DFT results

CeTlNa₂Br₆ (R3) | r2SCAN+U | magnetic moment per atom: 0.10 Bohr magnetons per atom
InPt₃O₆ (Cmmm) | DFT-r2SCAN | magnetic moment per atom: 0.00 Bohr magnetons per atom
ZrNi₂Rb₂Se₄ (P1̄) | DFT-r2SCAN | magnetic moment per atom: 0.00 Bohr magnetons per atom
NaYbGeO4 (Pnma) | DFT-r2SCAN | magnetic moment per atom: 0.14 Bohr magnetons per atom
Sc₄Sb₃ (I4̄3d) | DFT-r2SCAN | magnetic moment per atom: 0.42 Bohr magnetons per atom
MoIn₂CsF₈ (P1̄) | r2SCAN+U | magnetic moment per atom: 0.00 Bohr magnetons per atom
RuRa₃NaO₆ (R3̄c) | DFT-r2SCAN | magnetic moment per atom: 0.00 Bohr magnetons per atom
USc₂K₂Te₆ (C2/m) | r2SCAN+rVV10 | magnetic moment per atom: 0.00 Bohr magnetons per atom